First-principles data

- SiO2 with an amorphous structure, one N2 molecule, at one cell's limiting aperture, a ring window of 9 Si and 9 O atoms, centered 2.58 Å from the closest atom of the undeformed glass, nearest contact N–O 2.75 Å: PBE0-D3(BJ) on r²SCAN+rVV10 geometries (remark: not checked against measurements; a learned potential made the glass) overall permeation barrier along the optimal minimum-energy path (MEP) through the glass, referenced to the isolated gas species 0.06 eV, Ea for diffusion (highest transition state on the easiest route through the glass vs. the most stable site) 0.33 eV